First-principles data

Compound	Symmetry	Theory	Result
(011)-oriented TlPbI3 surface	Cmcm	r2SCAN+rVV10	surface energy 0.2 J/m^2
LaPd2Si2	I4/mmm	r2SCAN meta-GGA	calculated density 7.41 g/cm3; formation energy with respect to competing phases -45 meV/atom; E_coh per atom 5.25 eV per atom; total density of states (TDOS) at EF 0.46 per eV per atom